DFT results

[PBEsol] CuNaI6 (space group P-1) (remark: without LO-TO splitting): maximum zone-center phonon frequency (no LO-TO splitting) = 226 cm-1